DFT results

bare Cu(100), intact adsorbed C2H4, coverage 0.99 per nm²; r2SCAN on r2SCAN+rVV10 geometries; Φ_(surface+adsorbate): 4.10 eV
pristine tungsten (110) substrate, reacted TiI4 (split into I3Ti (on W) and I (on W)), adsorption density 0.88 nm⁻²; r2SCAN on r2SCAN+rVV10 geometries (remark: other products may be lower); Φ_(surface+adsorbate): 3.90 eV
(111)-oriented TiN with one NH on every N site of the next growth layer, adsorbed atomic O, adsorption density 1.08 nm⁻²; r2SCAN on r2SCAN+rVV10 geometries (remark: an idealized termination; a bond of the surface opens); Φ_(surface+adsorbate): 3.90 eV